DFT results

We ran HSE on InGaPSb in I212121 and found that its calculated widest gap near the Fermi level is 1.004 eV and its calculated gap between filled and empty levels is 1.004 eV.
We ran r2SCAN+SOC on the (010) surface of PtSi2 in Pnnm (12.0 Å film) and found that its surface energy is 1.47 J/m².
We ran HSE on a two-dimensional crystal of Ni5GaSe2 in I4/mmm (1 ML) (remark: doubtful) and found that its work function is 5.01 eV.
When Ir at the Co position in Sc4CoAl3 in P4/mmm (1 of 4 replaced) is calculated with vdW-DF2, the density of states within about 0.4 eV of the Fermi level is 0.500 states/eV per atom, the spin polarisation near the Fermi level is 7.59 %, the net spin moment of the cell is 2.344 μB and the largest spin moment on one atom is 1.040 μB.
When a neutral Zn vacancy (site 1 of 5) in CdHgZn5Te7 in R3m (42-atom cell, from the pure elements) is calculated with r²SCAN, the formation energy is 2.61 eV.
When RbZnP (11-20) in P63/mmc (6.1 Å thick layer) is calculated with HSE, the surface energy is 0.46 J/m².
When IrCo3Ni2 in P3m1 is calculated with GGA-PBEsol, the volume is 11.3 Å³ per atom.
We ran r2SCAN+SOC on Sc4PdGa3 (110) in P4/mmm (11.7 Å thick layer) (remark: doubtful: it includes the strain energy of another functional's geometry) and found that its surface energy is 1.29 J/m².